Calculated properties

Crystal, Space group, Case, Functional, Remark, Computed minimum direct band gap [eV]
K₅PdAgO₂, #123, uniaxial strain ∥ [001]: +1%, M06-2X, doubtful, 3.327